Simulation summary

Formula  Symmetry  System  Method  Remark  Result
CsIrP  P4/nmm, no. 129  193Ir Mössbauer parameters  r2SCAN+rVV10  -  isomer shift against Ir metal (Ir) -0.40 mm/s; quadrupole splitting (Ir) 1.01 mm/s; field gradient Vzz (Ir) 6.56 ×10²¹ V/m²; field gradient's asymmetry (Ir) 0.00
ScVCu4Zn2  P4/mmm  -  r2SCAN+SOC  -  magnetic anisotropy constant 0.0061 MJ/m³; magnetic anisotropy energy 0.0041 meV per magnetic atom
La3MgAg4  P4/mmm, no. 123  -  r²SCAN  -  universal anisotropy index 1.6
CsAg2F6  R-3, no. 148  -  r2SCAN shifted to the HSE06 gap  -  direct absorption at 589 nm 0.00 per μm
CaCrTeO6  P-31c, no. 163  -  r2SCAN+SOC  -  magnetic anisotropy constant 0.014 MJ/m³; magnetic anisotropy energy 0.010 meV per magnetic atom
Mo2Rh6Pt  C2/m, no. 12  -  r²SCAN  -  field gradient Vzz (Pt) -7.08 ×10²¹ V/m²; field gradient's asymmetry (Pt) 0.33
amorphous Ge50S50  -  -  r2SCAN with HSE06's shift  a learned potential made the glass; this method failed a lab check: Tauc gap, between like materials  calculated Tauc gap 0.822 eV
MnRhIr2  I4/mmm, no. 139  -  r2SCAN+SOC  -  orbital moments (spins along c, Mn) 0.035 μB; orbital moments (spins along c, Rh) -0.015 μB
NaMnP  P4/nmm  -  r2SCAN+SOC  -  orbital moments (spins along c, Mn) 0.007 μB; orbital moments (spins along a, Mn) 0.007 μB
gallium(III) antimonide (GaSb)  -  V_Ga-Be_Ga pair  HSE  Be_Ga–v_Ga can rearrange into a lower defect; another spin is within 0.1 eV  net spin moment (charge -2) 2 μB
zinc telluride (ZnTe)  -  -  r2SCAN+rVV10 and r2SCAN  -  strongest Raman line efficiency 11 ×10⁻⁹ per cm per sr; total Raman efficiency 11 ×10⁻⁹ per cm per sr
Ag2Ga2TeSe3  C2, no. 5  -  GW (G0W0 from r2SCAN)  -  calculated least direct gap 1.59 eV; calculated band gap with spin-orbit coupling 1.53 eV; calculated least direct gap with spin-orbit coupling 1.53 eV
CdTe(100) [F-43m] covered by TaP(001) [I41md]  -  -  r2SCAN+rVV10  -  interface dipole 0.42 eV
Ni2FeSe6  C2/m  -  r2SCAN+rVV10  -  states at the Fermi level 0.28 per eV per atom
Ca3Pt4Sn4  I-43m  -  r²SCAN  -  field gradient Vzz (Pt) 2.50 ×10²¹ V/m²; field gradient's asymmetry (Pt) 0.00
V2CS  P63/mmc, no. 194  -  r²SCAN  -  elastic constant (C12) 61.2 GPa
Sr8PtAgAu2  P2/m, no. 10  -  r²SCAN  -  quadrupole coupling size (Au) 37.0 MHz; highest NQR line (Au) 18.7 MHz
Mg2Zr3Au3  P63/mcm, no. 193  -  r²SCAN  -  field gradient Vzz (Au) 8.25 ×10²¹ V/m²; field gradient's asymmetry (Au) 0.72; quadrupole coupling size (Au) 109 MHz; highest NQR line (Au) 59.1 MHz
Y2CoFeO6  C2/m  -  r2SCAN+U  -  electron effective mass 1.20 electron masses
V2Co3Ir3  Pmmm, no. 47  -  r2SCAN+SOC  -  magnetic anisotropy constant 2.57 MJ/m³; magnetic anisotropy energy 0.53 meV per magnetic atom
In0.375Al0.4375Ga0.1875N/In0.1875Al0.8125N on In0.1875Ga0.8125N(0001)  -  -  HSE06+SOC  this method failed a lab check: barrier for holes  hole barrier from the first layer into the second 0.208 eV
Sr2ScInS5  Cmc21, no. 36  electrons in the conduction band  HSE06+SOC  -  Seebeck coefficient at 300 K (doping 1e+21 per cm³) -26 μV/K
BaPd(SeO3)2  C2/c, no. 15  -  r2SCAN+SOC  -  undoped Seebeck coefficient with scattering by density of states (900 K) 300 μV/K
DyCuS2  Pnma, no. 62  -  r²SCAN  -  electron Frohlich coupling 1.48; electron polaron binding 49 meV; electron polaron mass 1.1 m_e